1. Ba₂Sr₂Se₃Te [#47], (001)-plane biaxial strain: +2%: PBEsol volume per atom 35.4 Å3/atom
2. Co₄PtCu [#174]: PBEsol density of electronic states g(E) within roughly 0.2 eV on either side of the Fermi level 0.907 states/eV per atom, spin polarization near the Fermi level -67.56 %, largest local magnetic moment (spin contribution) 1.706 μ_B, MCA energy (positive for easy-axis anisotropy) -0.048 meV atom⁻¹, MAE density (easy axis if positive) -0.678 MJ/m³, local orbital moment on the most magnetic species 0.071 μ_B
3. Cr₂OSBr₂ [#59], at 1.5 gigapascals: r2SCAN+rVV10 largest local magnetic moment (spin contribution) 2.739 μ_B
4. Cr₃FeCo₄ [#139]: LDA (VWN) (remark: doubtful) density of electronic states g(E) within roughly 0.4 eV on either side of the Fermi level 1.223 states/eV per atom, spin polarization near the Fermi level -0.52 %, largest local magnetic moment (spin contribution) 1.357 μ_B
5. Ca₂LaBiO₆ [#148]: HSE06 calculated band gap E_g 4.02 eV
6. Ti₃Cu [#221], (110)-plane biaxial strain: +0.5%: LDA density of electronic states g(E) within roughly 0.2 eV on either side of the Fermi level 1.652 states/eV per atom, average v_F 1.703 10⁵ m/s, strain energy 0.096 meV atom⁻¹, average of the two in-plane principal stresses (tension taken as positive) 0.343 GPa
7. AgTlGeF₆ [#216]: PBEsol E_f -2.01 eV/atom
8. Cu₄Zn₅ [#139], (001)-plane biaxial strain: +2%: PBEsol volume per atom 12.6 Å3/atom
9. Pb₅Bi₂OSe [#123]: LDA density of electronic states g(E) within roughly 0.2 eV on either side of the Fermi level 0.238 states/eV per atom
10. Ca₂HfTiO₆ [#87]: optB88-vdW calculated band gap E_g 2.93 eV
11. Ti2S3 [R-3]: GFN1-xTB (tight binding) (remark: doubtful: it relaxed to a cell whose proportions differ from the given one's by over 8%) volume per atom 17.8 Å3/atom
12. CrAs2S4 [P-1]: HSE06 magnetization M 0.00 μB per atom
13. Mg₂Hg₃S₄Se [#119]: PET-OMat-S (machine-learned potential) elastic stiffness constant C44 24.82 GPa, VRH Poisson's ratio 0.346, isotropic aggregate V_P 3.618 km/s, polycrystalline transverse sound velocity 1.754 km/s, θ_D^el 197.7 K
14. CSe₂ [#167]: HSE06+D3(BJ) (remark: doubtful: it includes the strain energy of another functional's geometry) E_f 0.80 eV/atom
15. LiIn₇ [#225]: PBEsol E_f -0.07 eV/atom
16. CuTiNS [#166], at 16 gigapascals: r2SCAN volume per atom 11.7 Å3/atom